Calculated properties

Q: What does MACE-MPA-0 (machine-learned potential) give for monoclinic Rb4TeSSe4 (Cm) (+1.6% (100) biaxial strain)?
A: The energy difference ΔE with respect to the unstrained lattice is 1.123 meV per atom and the average of the two in-plane principal stresses (tension taken as positive) is 0.292 GPa.